First-principles data

According to HSE06 ΔSCF on r2SCAN+rVV10 geometries, a surface Ti atom (bonded to 5 O, and to O of the adsorbate; 1.5 Å below the adsorbate-free surface's top heavy atom) beside the adsorbed product of the step O-Ti(OiPr)3* + H2O → O-Ti(OH)(OiPr)2* + iPrOH (earlier: Ti(OiPr)4 binds at O-H and loses OiPr as iPrOH) on OH-terminated anatase TiO₂(001) (4.7 terminal OH nm⁻²) (at a coverage of 0.78/nm²) (remark: its lab check passed, but had no case like this; the real surface's full reconstruction is left out; its calibration, in a metal, may not carry over; the product may have lower forms; less sure for a transition metal in a compound) has a Ti 2p3/2 binding energy (referenced to the vacuum level of the adsorbate-free surface, calibrated to one measured line) of 463.62 eV.
According to transition-state theory on optB88-vdW//r2SCAN+rVV10, the reaction Mo(C6H6)2 → C12H11Mo* + H* (by C-H scission) at a full inhibitor layer of bis(dimethylamino)dimethylsilane (bound by SiMe2(NMe2)2 → SiC6H17N2* + ½ H2; 2.0 per nm²) on Mo(110) (clean surface) (A = 1.54 nm², P = 10 Pa) (remark: not checked against measurements; an unconfirmed saddle; the inhibitors move aside, over an unknown barrier; with estimated vibrations) has an Arrhenius activation energy of the reaction from the adsorbed state at 250 °C of 1.73 eV, a log10 of the rate constant from the adsorbed state in s⁻¹ at 250 °C of -5.0 and a log10 of the reverse rate constant in s⁻¹ at 250 °C of 6.4.
According to harmonic transition-state theory on r2SCAN+rVV10//rev-vdW-DF2, CpTiCl3* + AlH₃* → CpTiCl2* + AlH₃Cl* on the Al-terminated γ-TiAl(110) surface (remark: the same calculation in rev-vdW-DF2 missed its lab check on barriers; a bond is so stretched that an adsorbate may be little more than its pieces; the energy of spin polarization is rev-vdW-DF2's; the path may rise further; only an estimate, as no saddle converged; the slab's lower magnetic state isn't used; further bonds break past the saddle) has a 300 °C reverse rate constant per site at unit coverages, log10(k/s⁻¹) of -3.4.
According to r2SCAN+rVV10, Mg/Hf co-substituted wurtzite AlN with cation-site fractions of 16.7% Mg and 16.7% Hf ((0001) film, ε_xx = ε_yy = +1%, single SQS cell (Al₃₂Mg₈Hf₈N₄₈)) (remark: not checked against measurements) has a cell length a of 3.268 Å and a c-axis lattice constant of 4.976 Å.